| Crystal | Space group | Functional | Remark | Result |
|---|---|---|---|---|
| Cd5HgSTe5 | Pmm2 | TPSSh | - | calculated lowest direct bandgap 1.029 eV |
| CoMn2VO6 | R3, #146 | DFT (PBEsol) | doubtful | magnetic moment 0.00 Bohr magnetons per atom |